Calculated properties

r2SCAN molecular dynamics run on 4H-SiC(0001), with one H on each top Si atom, recoil ejection of SiH from the surface, kick 50° from the outward normal at a random open azimuth to the group SiH as a whole, which has 3 Si-C bonds to the surface and whose Si lies 1.49 Å below the highest atom, 0.98 nm² cell at 0 K, one trajectory after a recoil of 14.91 eV finished: kinetic energy of the SiH along the normal (at 105.82 fs) = 0.27 eV, kinetic energy of the SiH along the normal (at 150.53 fs) = 0.14 eV, kinetic energy of the SiH along the normal (at 213.66 fs) = 0.08 eV